InAlP2 (P-4m2) with Si on 6.25% of the P sites (1.4×10²¹ cm⁻³), ordered alloy, periodic array of neutral dopants, at the undoped r2SCAN lattice, no spin-orbit coupling by LAK on r²SCAN geometries (remark: not checked against measurements) -> energy of the conduction-band valley at fractional position 0.21 along the Γ→Z line relative to the conduction-band minimum, undoped host 0.137 eV, doping-induced change in the energy of the conduction valley at 0.21 of the way along Γ→Z relative to the CBM 0.001 eV, energy of the R-point conduction-band valley above the conduction-band minimum (undoped host) 0.324 eV, doping-induced change in the energy of the R-point electron valley above the conduction band edge 0.007 eV
heavily C-doped InAlP2 (P-4m2) with 6.25% substitution on the Al sublattice (6.8×10²⁰ cm⁻³), long-range-ordered alloy, q = 0 dopant with periodic images, r2SCAN lattice of the undoped host, site point group m, no SOC by r2SCAN (remark: not checked against measurements; another form is close in energy, and other methods may prefer it) -> energy of the conduction-band valley at fractional position 0.21 along the Γ→Z line relative to the conduction-band minimum, undoped host 0.134 eV, doping-induced change in the energy of the conduction valley at 0.21 of the way along Γ→Z relative to the CBM 0.029 eV, energy of the R-point conduction-band valley above the conduction-band minimum (undoped host) 0.267 eV, doping-induced change in the energy of the R-point electron valley above the conduction band edge -0.170 eV